First-principles data

Q: What does r2SCAN + Boltzmann transport with a constant mean free path give for Ga₂InAu₂ [P6₃/mmc] (crystal structure from r2SCAN) (remark: not checked against measurements)?
A: The Δρ⊥/ρ0 (orbital, averaged over three axes, Bλ = 100 T·nm) is 1.9 %, the Δρ⊥/ρ0 (orbital, averaged over three axes, Bλ = 1000 T·nm) is 42 %, the longitudinal orbital MR ratio [ρ(B) − ρ(0)]/ρ(0) at Bℓ = 100 T nm, three-axis mean is 0.65 % and the longitudinal orbital MR ratio [ρ(B) − ρ(0)]/ρ(0) at Bℓ = 1000 T nm, three-axis mean is 11 %.